CsKLiSb (space group #11) was studied in mBJ, where its calculated band gap equals 1.91 eV.